First-principles data

| formula | system | method | remark | result |
|---|---|---|---|---|
| (CH3)3SiCl adsorbed on bare Nb(110) | adsorbed without dissociation, 0.81/nm² | r²SCAN+rVV10 | at best metastable, as a reacted form is lower in r2SCAN+rVV10 | surface deformation energy 0.09 eV; energy cost of distorting the adsorbate from its free geometry to its adsorbed geometry 0.19 eV; interaction energy of the strained adsorbate and surface in the distortion/interaction analysis -1.13 eV; dispersion component of the adsorption energy from the nonlocal correlation functional -0.44 eV |
| CO adsorbed on hydroxylated monoclinic ZrO<sub>2</sub>(001) with 7.5 × 10¹⁴ bridging OH per cm² | adsorbed without dissociation, 0.93/nm² | r²SCAN+rVV10 | - | surface deformation energy 0.14 eV; energy cost of distorting the adsorbate from its free geometry to its adsorbed geometry 0.00 eV; interaction energy of the strained adsorbate and surface in the distortion/interaction analysis -0.55 eV; dispersion component of the adsorption energy from the nonlocal correlation functional -0.15 eV; change in zero-point energy upon adsorption 0.05 eV; highest harmonic vibrational frequency of the adsorbate 2206 1/cm |